Calculated properties

Compound  Space group  Functional  Volume [A^3/atom]
TiPtSi  F-43m  r²SCAN+rVV10  16.7